Simulation summary

CrAuSe4 (P2/m), neutral Se vacancy (next to 2 Cr and 1 Se), 24-atom cell, from the pure elements by SevenNet-0 (machine-learned potential) => formation energy 0.81 eV
Rb2KRhF6 (Fm-3m), (110) surface, 9.4 Å film by DFT-HSE06 => specific surface energy 0.36 J m-2
In3Al5P6As2 (Pm), Hf substituting for In (site 2 of 3), 1 in 6 by DFT-HSE06 => computed largest gap near EF 1.700 eV, computed ε(lowest unoccupied) − ε(highest occupied) 0.000 eV
MnFeAl2 (I-4m2), Ge substituting for Al (site 2 of 2), 1 in 18 by PET-OMat-S (machine-learned potential) => ΔE_sub 0.40 eV